First-principles data

BaSr3BiSb in Imm2, No. 44 by LAK (remark: doubtful: it includes the strain energy of another functional's geometry) → energy relative to the composition-weighted average of Ba4BiSb and Sr4BiSb in their I4mm forms 53.20 meV atom⁻¹